RbTaO3 (#38) was studied in DD-r²SCANH with spin-orbit coupling, where its calculated bandgap equals 4.41 eV. Zr2Si2SbTe (#99) was studied in GGA-PBEsol, where its electron-phonon resistivity at 300 K equals 21.4 μΩ-cm. SrIr2Al (#166) was studied in r²SCAN, where its mass density equals 11.27 g/cm³, its decomposition energy ΔEd (compound minus competing phases) equals 99 meV per atom, its cohesion energy equals 5.51 eV atom⁻¹ and its Fermi-level density of states equals 0.57 per eV per atom. Within r²SCAN, from the Fermi surface, LaCuPO (#129) is found to have a mean free-carrier plasma frequency ωpl of 3.41 eV.